Simulation summary

Q: What does vdW-DF3-opt1 give for the (010) surface of NbRu2NiAl2 (space group Amm2) (6.3 Å film)?
A: The work function φ is 4.8 eV.